ZrRhPtZn (I-4m2) was studied in DFT (r2SCAN) (remark: metallic, and in good metals electrons carry most of the heat), where its bulk over shear modulus equals 2.73, its longitudinal sound speed equals 4.89 km/s, its transverse sound speed equals 2.43 km/s, its mean sound speed equals 2.72 km/s, its Debye temperature equals 323 K and its minimum lattice thermal conductivity equals 0.86 W/(m K).
scandium(III) selenide (C2/m) was studied in DFT (r2SCAN), where its bulk over shear modulus equals 1.43, its longitudinal sound speed equals 4.74 km/s, its transverse sound speed equals 2.85 km/s, its mean sound speed equals 3.15 km/s, its Debye temperature equals 325 K and its minimum lattice thermal conductivity equals 0.70 W/(m K).
Within DFT (r2SCAN), Sr2CuAg2 (C2/m) (remark: metallic, and in good metals electrons carry most of the heat) is found to have a bulk over shear modulus of 2.13, a longitudinal sound speed of 3.20 km/s, a transverse sound speed of 1.72 km/s, a mean sound speed of 1.92 km/s, a Debye temperature of 190 K and a minimum lattice thermal conductivity of 0.41 W/(m K).
Bi2AlSe2BrCl4 (P-1) was studied in r²SCAN+rVV10, where its bulk over shear modulus equals 1.79, its longitudinal sound speed equals 2.89 km/s, its transverse sound speed equals 1.64 km/s, its mean sound speed equals 1.82 km/s, its Debye temperature equals 179 K and its minimum lattice thermal conductivity equals 0.37 W/(m K).
Within r²SCAN+rVV10, Y4Sb3S (Cmmm) (remark: metallic, and in good metals electrons carry most of the heat) is found to have a bulk over shear modulus of 1.57, a longitudinal sound speed of 4.80 km/s, a transverse sound speed of 2.82 km/s, a mean sound speed of 3.12 km/s, a Debye temperature of 308 K and a minimum lattice thermal conductivity of 0.64 W/(m K).
Within DFT (r2SCAN), Cu2CdB2O6 (P21/c) is found to have a bulk over shear modulus of 2.52, a longitudinal sound speed of 5.35 km/s, a transverse sound speed of 2.72 km/s, a mean sound speed of 3.05 km/s, a Debye temperature of 408 K and a minimum lattice thermal conductivity of 1.2 W/(m K).
Li4P4O8N4H4·4H2O (P-1) was studied in DFT (r2SCAN), where its bulk over shear modulus equals 1.69, its longitudinal sound speed equals 5.68 km/s, its transverse sound speed equals 3.26 km/s, its mean sound speed equals 3.63 km/s, its Debye temperature equals 509 K and its minimum lattice thermal conductivity equals 1.5 W/(m K).
lanthanum oxytelluride (P63/mmc) was studied in DFT (r2SCAN), where its bulk over shear modulus equals 1.91, its longitudinal sound speed equals 4.79 km/s, its transverse sound speed equals 2.66 km/s, its mean sound speed equals 2.96 km/s, its Debye temperature equals 311 K and its minimum lattice thermal conductivity equals 0.70 W/(m K).
Y2PdSe (Cmcm) was studied in DFT (r2SCAN) (remark: metallic, and in good metals electrons carry most of the heat), where its bulk over shear modulus equals 2.42, its longitudinal sound speed equals 4.51 km/s, its transverse sound speed equals 2.33 km/s, its mean sound speed equals 2.60 km/s, its Debye temperature equals 271 K and its minimum lattice thermal conductivity equals 0.62 W/(m K).
YRh4Sn6 (I-42m) was studied in DFT (r2SCAN) (remark: metallic, and in good metals electrons carry most of the heat), where its bulk over shear modulus equals 2.21, its longitudinal sound speed equals 4.72 km/s, its transverse sound speed equals 2.51 km/s, its mean sound speed equals 2.80 km/s, its Debye temperature equals 302 K and its minimum lattice thermal conductivity equals 0.71 W/(m K).
Cd3ZnO4 (P-43m) was studied in DFT (r2SCAN), where its bulk over shear modulus equals 5.81, its longitudinal sound speed equals 4.73 km/s, its transverse sound speed equals 1.77 km/s, its mean sound speed equals 2.01 km/s, its Debye temperature equals 242 K and its minimum lattice thermal conductivity equals 0.75 W/(m K).
Within DFT (r2SCAN), Sr2Cu2CoO2Se2 (I4/mmm) is found to have a bulk over shear modulus of 2.21, a longitudinal sound speed of 4.69 km/s, a transverse sound speed of 2.49 km/s, a mean sound speed of 2.78 km/s, a Debye temperature of 325 K and a minimum lattice thermal conductivity of 0.83 W/(m K).
Within DFT (r2SCAN), ScZrAu4 (P4/mmm) (remark: metallic, and in good metals electrons carry most of the heat) is found to have a bulk over shear modulus of 2.70, a longitudinal sound speed of 3.99 km/s, a transverse sound speed of 1.99 km/s, a mean sound speed of 2.23 km/s, a Debye temperature of 251 K and a minimum lattice thermal conductivity of 0.63 W/(m K).
Within DFT (r2SCAN), Ba3BP3O12 (Ibca) is found to have a bulk over shear modulus of 2.30, a longitudinal sound speed of 5.01 km/s, a transverse sound speed of 2.63 km/s, a mean sound speed of 2.94 km/s, a Debye temperature of 355 K and a minimum lattice thermal conductivity of 0.94 W/(m K).
Within r²SCAN+U, A-site-ordered perovskite LuCu3Fe4O12 is found to have a bulk over shear modulus of 2.12, a longitudinal sound speed of 7.29 km/s, a transverse sound speed of 3.92 km/s, a mean sound speed of 4.38 km/s, a Debye temperature of 606 K and a minimum lattice thermal conductivity of 1.8 W/(m K).
TiNiZnIn (F-43m) was studied in DFT (r2SCAN) (remark: metallic, and in good metals electrons carry most of the heat), where its bulk over shear modulus equals 3.21, its longitudinal sound speed equals 4.89 km/s, its transverse sound speed equals 2.30 km/s, its mean sound speed equals 2.58 km/s, its Debye temperature equals 312 K and its minimum lattice thermal conductivity equals 0.87 W/(m K).
sodium tetrafluorobromate (I4/mcm) was studied in DFT (r2SCAN), where its bulk over shear modulus equals 2.00, its longitudinal sound speed equals 4.02 km/s, its transverse sound speed equals 2.20 km/s, its mean sound speed equals 2.46 km/s, its Debye temperature equals 302 K and its minimum lattice thermal conductivity equals 0.80 W/(m K).
Within DFT (r2SCAN), La3In3Al2 (Cmcm) (remark: metallic, and in good metals electrons carry most of the heat) is found to have a bulk over shear modulus of 1.63, a longitudinal sound speed of 4.20 km/s, a transverse sound speed of 2.44 km/s, a mean sound speed of 2.71 km/s, a Debye temperature of 266 K and a minimum lattice thermal conductivity of 0.55 W/(m K).
V2Ru3Si (Cmmm) was studied in DFT (r2SCAN) (remark: metallic, and in good metals electrons carry most of the heat), where its bulk over shear modulus equals 2.08, its longitudinal sound speed equals 6.84 km/s, its transverse sound speed equals 3.71 km/s, its mean sound speed equals 4.13 km/s, its Debye temperature equals 523 K and its minimum lattice thermal conductivity equals 1.4 W/(m K).
Within DFT (r2SCAN), BaGe2 (Pnma) is found to have a bulk over shear modulus of 1.66, a longitudinal sound speed of 3.36 km/s, a transverse sound speed of 1.94 km/s, a mean sound speed of 2.15 km/s, a Debye temperature of 205 K and a minimum lattice thermal conductivity of 0.41 W/(m K).
KErO2 (R-3m) was studied in DFT (r2SCAN), where its bulk over shear modulus equals 1.61, its longitudinal sound speed equals 5.21 km/s, its transverse sound speed equals 3.04 km/s, its mean sound speed equals 3.37 km/s, its Debye temperature equals 402 K and its minimum lattice thermal conductivity equals 1.0 W/(m K).
Within DFT (r2SCAN), C15 NpNi2 (remark: metallic, and in good metals electrons carry most of the heat) is found to have a bulk over shear modulus of 2.58, a longitudinal sound speed of 3.89 km/s, a transverse sound speed of 1.97 km/s, a mean sound speed of 2.20 km/s, a Debye temperature of 267 K and a minimum lattice thermal conductivity of 0.72 W/(m K).
Within DFT (r2SCAN), LaYCo2Si4 (Amm2) (remark: metallic, and in good metals electrons carry most of the heat) is found to have a bulk over shear modulus of 1.86, a longitudinal sound speed of 6.05 km/s, a transverse sound speed of 3.38 km/s, a mean sound speed of 3.77 km/s, a Debye temperature of 436 K and a minimum lattice thermal conductivity of 1.1 W/(m K).
Sc2Ru3Si4 (C2/c) was studied in DFT (r2SCAN) (remark: metallic, and in good metals electrons carry most of the heat), where its bulk over shear modulus equals 1.78, its longitudinal sound speed equals 7.09 km/s, its transverse sound speed equals 4.02 km/s, its mean sound speed equals 4.46 km/s, its Debye temperature equals 543 K and its minimum lattice thermal conductivity equals 1.4 W/(m K).
Within DFT (r2SCAN), Ag4ZnAl2 (R-3m) (remark: metallic, and in good metals electrons carry most of the heat) is found to have a bulk over shear modulus of 4.50, a longitudinal sound speed of 3.97 km/s, a transverse sound speed of 1.64 km/s, a mean sound speed of 1.86 km/s, a Debye temperature of 215 K and a minimum lattice thermal conductivity of 0.61 W/(m K).
Within DFT (r2SCAN), Ti6Pt5Ga (C2/m) (remark: metallic, and in good metals electrons carry most of the heat) is found to have a bulk over shear modulus of 2.32, a longitudinal sound speed of 5.02 km/s, a transverse sound speed of 2.63 km/s, a mean sound speed of 2.94 km/s, a Debye temperature of 351 K and a minimum lattice thermal conductivity of 0.92 W/(m K).
Ba4Mn2PtO10 (Cmce) was studied in r²SCAN+U, where its bulk over shear modulus equals 2.06, its longitudinal sound speed equals 5.04 km/s, its transverse sound speed equals 2.74 km/s, its mean sound speed equals 3.06 km/s, its Debye temperature equals 373 K and its minimum lattice thermal conductivity equals 0.99 W/(m K).
Within DFT (r2SCAN), Cu3Au2 (C2/m) (remark: metallic, and in good metals electrons carry most of the heat) is found to have a bulk over shear modulus of 4.69, a longitudinal sound speed of 3.82 km/s, a transverse sound speed of 1.56 km/s, a mean sound speed of 1.76 km/s, a Debye temperature of 218 K and a minimum lattice thermal conductivity of 0.66 W/(m K).
Within r²SCAN+rVV10, Ag2SnTe3 (Imm2) (remark: metallic, and in good metals electrons carry most of the heat) is found to have a bulk over shear modulus of 3.79, a longitudinal sound speed of 3.12 km/s, a transverse sound speed of 1.38 km/s, a mean sound speed of 1.56 km/s, a Debye temperature of 144 K and a minimum lattice thermal conductivity of 0.32 W/(m K).
NbNiB2 (Pnma) was studied in DFT (r2SCAN) (remark: metallic, and in good metals electrons carry most of the heat), where its bulk over shear modulus equals 1.52, its longitudinal sound speed equals 8.44 km/s, its transverse sound speed equals 5.00 km/s, its mean sound speed equals 5.54 km/s, its Debye temperature equals 777 K and its minimum lattice thermal conductivity equals 2.3 W/(m K).
TlZn4Sb3O12 (R3) was studied in DFT (r2SCAN), where its bulk over shear modulus equals 2.52, its longitudinal sound speed equals 5.45 km/s, its transverse sound speed equals 2.78 km/s, its mean sound speed equals 3.11 km/s, its Debye temperature equals 398 K and its minimum lattice thermal conductivity equals 1.1 W/(m K).
MnVF4 (Cmmm) was studied in r²SCAN+U, where its bulk over shear modulus equals 3.28, its longitudinal sound speed equals 5.98 km/s, its transverse sound speed equals 2.78 km/s, its mean sound speed equals 3.13 km/s, its Debye temperature equals 398 K and its minimum lattice thermal conductivity equals 1.2 W/(m K).